r2SCAN+D3(BJ) gives Ag3BiCa3P2 (No. 174) a formation energy of -0.77 eV per atom.
r2SCAN predicts that Nb4OP2 (No. 187) has a formation energy of -0.98 eV per atom.
WC predicts that HfNb5C3N3 (Cm) (remark: doubtful: it includes the strain energy of another functional's geometry) has a formation energy of -1.01 eV per atom.
vdW-DF-cx predicts that GeN2Zn (No. 160) has a formation energy of -0.34 eV per atom.
PBE predicts that In2Se4Zn (No. 39) (remark: doubtful: it includes the strain energy of another functional's geometry) has a formation energy of -0.57 eV per atom.
PBE predicts that AuH3Hg (No. 221) (remark: doubtful: it includes the strain energy of another functional's geometry) has a formation energy of 0.89 eV per atom.
LAK gives O2Ru (No. 141) (remark: doubtful: it includes the strain energy of another functional's geometry) a formation energy of -1.14 eV per atom. Experimentally, O2Ru (P42/mnm) has a formation enthalpy of -72.8 kcal/mol (298 K).
r2SCAN+rVV10 predicts that MoReS2Se2 (No. 156) (remark: doubtful: it includes the strain energy of another functional's geometry) has a formation energy of -0.57 eV per atom.
optB86b-vdW gives TiSi2-type Ge2Ti a formation energy of -0.46 eV per atom.
r2SCAN gives GaO3Sc (No. 161) (remark: doubtful: it includes the strain energy of another functional's geometry) a formation energy of -2.94 eV per atom.
rSCAN gives Hf2NbS8Ti (No. 35) (remark: doubtful: it includes the strain energy of another functional's geometry) a formation energy of -1.44 eV per atom.
MACE-MPA-0 (machine-learned potential) gives MnP2V (No. 164) a formation energy of -0.66 eV per atom.
PBE gives CdPbSTe (R3m) a formation energy of -0.42 eV per atom.
PBEsol predicts that HfNbRu4Si4 (No. 123) has a formation energy of -0.59 eV per atom.
PET-MAD-S 1.6 (machine-learned potential) gives ZrWSi4 (F222) a formation energy of -0.31 eV per atom.
LDA gives ReS4V (No. 187) a formation energy of -0.90 eV per atom.